Crystal  Space group  Case  Method  Remark  Result
NaSr3SiS3  P-42m, tetragonal  -  HSE06  -  calculated energy gap 0.7 eV
LiZn2InTe4  P2221, orthorhombic  -  HSE06  -  calculated E_g^dir 1.89 eV
Mg13Zn7Sb4O28F4  I-42m, tetragonal  -  r2SCAN  -  total magnetic moment per atom 0.0 Bohr magnetons per atom
Sr4Ag7Se8  P3m1  -  r2SCAN  -  total magnetic moment per atom 0.0 Bohr magnetons per atom
cadmium niobate (Cd2Nb2O7)  Fd-3m, cubic  -  r²SCAN, with faces that a learned potential relaxed and DFT didn't  -  E_form of a 5 nm particle from MLFF-relaxed slabs not re-relaxed in DFT -2.236 eV/atom
LiNb8O16  P-1  -  r²SCANh  -  formation energy -2.7 eV/atom
ZrTaRu2  Fm-3m  -  r2SCAN  -  formation energy -0.5 eV/atom
LaB3N4  P-62c, hexagonal  -  r²SCAN+rVV10  -  incompressibility 252 GPa
Be5Ge2Si3N10  I-4  (310) surface  r2SCAN  -  γ_surf 2.5 J/m^2
SrCd2As2  Pnma, orthorhombic  -  HSE06 with spin-orbit coupling  -  offset of the lowest direct bandgap above the fundamental bandgap (HSE06 hybrid functional with spin–orbit interaction) 0.00 eV; decrease in the HSE06 bandgap on including SOC 0.06 eV
inverse perovskite Ba3PbN (110) surface  -  -  r2SCAN  -  E_vac − E_F 1.9 eV
CoNi8Ga3  C2/m  -  r2SCAN  -  total magnetic moment per atom 0.3 Bohr magnetons per atom
Ti12O23  C2/m, monoclinic  -  r2SCAN  the magnetic order is undecided  total magnetic moment per atom 0.0 Bohr magnetons per atom
HfSb2O5 (101) surface  Pbcn, orthorhombic  -  r2SCAN  perhaps lowered by a distortion  γ_surf 0.4 J/m^2
Sr2La2Sc2O7S (021) surface  Cmmm, orthorhombic  -  r2SCAN  -  γ_surf 1.0 J/m^2
Mg7MoSn8Sb16 (102) surface  P-4, tetragonal  -  r²SCAN+rVV10  may be polar  γ_surf 0.6 J/m^2